Calculations on the reaction O-H* + Ru(tmm)(CO)3 → O-Ru(CO)3(tmm·H)* (Ru(tmm)(CO)3 = tricarbonyl(trimethylenemethane)ruthenium) at a full inhibitor layer of trimethoxy(propyl)silane (bound by Si(nPr)(OMe)3 + H* → SiC5H13O2* + CH4O; 2.8 per nm²), less one molecule per cell, on amorphous SiO2 with 4.1 OH per nm² (1.45 nm² cell, gas at 10 Pa) with transition-state theory on ωB97M-V//r2SCAN+rVV10 (remark: not checked against measurements; an unconfirmed saddle; one patch of a glass that a learned potential made; the product can fall back, so it assumes a further step that takes 1 s; the slab has a lower form; with estimated vibrations) yield a log10 of the net rate per site in s⁻¹ at 150 °C, ignoring competing reactions of -10.4, a log10 of the net rate per site in s⁻¹ at 250 °C, ignoring competing reactions of -10.3 and a log10 of the net rate per site in s⁻¹ at 350 °C, ignoring competing reactions of -11.0.